At the r2SCAN-D4//rev-vdW-DF2 level, solid Co(C8H17N4)2 (C8H17N4 has SMILES CN(C)N=CC=N[N-]C(C)(C)C) (molecular crystal, space group P-1, 2 formula units per primitive cell) (remark: the same calculation in rev-vdW-DF2 missed its lab check on differences between like compounds) shows a ΔE_sub (static, no vibrations) of 123.9 kJ/mol, a heat of sublimation at 298 K (approximated as static energy − 2RT) of 118.9 kJ/mol and a D4 term of the sublimation energy excluding zero-point and thermal effects of 82.0 kJ/mol.

At the ωB97M-V//ωB97X-D3(BJ) level, the gas-phase DEA pathway of Ru(CO)4(NH3) with Ru(CO)4⁻ as the ionic fragment and NH3 as the neutral fragment (remark: not checked against measurements) shows a 0 K thermochemical threshold energy of -0.81 eV.

At the ωB97M-V/C-PCM//B3LYP-D4 level, the aqueous reaction H3PO4 + Ti(NH2)3(NHTi(NH2)3) → Ti(NH2)4 + Ti(NH2)3(OP(O)(OH)2) (undissociated molecules at 1 mol/L in pure water, no explicit solvent) (remark: checked against only a few measurements) shows a reaction free energy at 25 °C of -98.9 kJ/mol.

At the PBEsol (partly with r2SCAN force constants) + T-matrix and Boltzmann transport level, a substitutional Cl impurity at the N site (Cl_N) in wurtzite AlN (neutral, Cl relaxed off-center, directionally averaged) (remark: the same calculation in r2SCAN missed its lab check; the change in the bonds probably reaches beyond the atoms calculated) shows a critical defect density nc for a 10% loss of lattice thermal conductivity (LTC) at 300 K of 1.6e+18 cm^-3 and a critical defect density nc for a 50% loss of lattice thermal conductivity (LTC) at 300 K of 2.6e+19 cm^-3.

According to r2SCAN-D4/SMD//B3LYP-D4, Ge–H bond scission by OH⁻(aq) in the SiGe model cluster GeH(SiH3)(OH)–H (with 3 extra explicit water molecules and 1 M etchant, via an associative route) (remark: this method missed its lab check; rough, as its top isn't a saddle; ωB97M-V's barriers for Ge and SiGe are far above those from measured etch rates) has a Gibbs free energy barrier at 25 °C (largest rise from the reactants or any preceding minimum) of 93.9 kJ/mol and a log10 of the per-bond transition state theory rate in s⁻¹ at 25 °C in 1 M etchant of -3.7.

According to LAK, BaPt (P63/mmc) (crystal structure from r2SCAN) has a Sharvin conductance per unit area through the (0001) plane of 0.155 ×10¹⁵ S/m², a Sharvin conductance per unit area through the (10-10) plane of 0.149 ×10¹⁵ S/m², a Sharvin conductance per unit area through the (11-20) plane of 0.149 ×10¹⁵ S/m² and a Sharvin conductance per unit area through the (10-11) plane of 0.165 ×10¹⁵ S/m².

According to rev-vdW-DF2, CCHCHCC adsorbed on Mo(321) (remark: this method missed its lab check) has a ΔE_form (ref. CH4(g) and H2(g)) of 3.80 eV.

According to r2SCAN-D4/SMD//B3LYP-D4 with no outer waters, the aqueous equilibrium [MnCl3(H2O)2]⁻ + Cl⁻ ⇌ [MnCl4]²⁻ + 2 H2O (remark: the same calculation in ωB97M-V/SMD missed its lab check; the method's mean absolute error on like measurements is 8.8 log units) has a log10 of the complex formation constant at 25 °C of 6.3.

According to PBEsol on rescaled r2SCAN geometries, a freestanding 0.63 nm thick membrane with (110) surface orientation, made of RhAl (Pm-3m) (3 layers of atoms, upper face decorated with ordered nitrogen adatoms (8 nm⁻²), J ∥ [001], T = 300 K) (remark: not checked against measurements; functionals differ widely on its moments) has a width-normalised Sharvin conductance GSh/W of 7.11 G₀/nm, a Sharvin conductance per unit cross section GSh/A of 0.873 ×10¹⁵ S/m², a ballistic conductance per unit area normalised by its bulk value of 1.81, a conductivity ratio σ/σ_bulk assuming equal, constant relaxation times of 1.11 and a ballistic conductance normalised by that of the bare film for the same transport direction of 1.03.

At the DFT (r2SCAN) level, a substitutional Ru impurity (Ru_C) in diamond (C) (most stable geometry for each charge state) (remark: one charge would lose its carrier to a band) shows a (0/-) defect level above the top of the valence band of 4.39 eV, a pressure coefficient of the (0/-1) charge transition level with respect to the valence band edge of 4 meV/GPa and a shift per unit pressure of the (0/-1) trap depth measured from the conduction band edge, EC − ET of 1 meV/GPa.

At the r2SCAN ΔSCF on r2SCAN+rVV10 geometries level, a Hf atom (in AlCl2H5HfN3; bonded to 3 N, and to 4 N of the surface) of the adsorbed product of the step Hf-N-H* + AlCl3 → Hf-N-AlCl2* + HCl (earlier: HfCl4 binds at N-H and loses Cl as HCl, then NH3 replaces the grafted group's Cl with NH2, releasing HCl (three times)) on β-Si3N4(0001) surface with 6.0 NH2 and 6.0 NH groups per nm² (coverage = 0.67/nm2) (remark: its lab check passed, but had no case like this; its calibration, in a metal, may not carry over; the product may have lower forms; less sure for a transition metal in a compound) shows a Hf 4f7/2 binding energy (referenced to the vacuum level of the adsorbate-free surface, calibrated to one measured line) of 19.36 eV.

According to transition-state theory on r2SCAN+rVV10, a lone Pd adatom at a step of W(110) whose edge runs along a close-packed row (remark: this method missed its lab check on barriers; the slab's magnetism may be an artefact) has a single-path rate of adatom descent at the step via the hopping mechanism at 25 °C of 0.11 s⁻¹, a single-path rate of adatom descent at the step via the hopping mechanism at 100 °C of 45 s⁻¹, a single-path rate of adatom descent at the step via the hopping mechanism at 250 °C of 44000 s⁻¹ and a single-path rate of adatom descent at the step via the hopping mechanism at 400 °C of 2e+06 s⁻¹.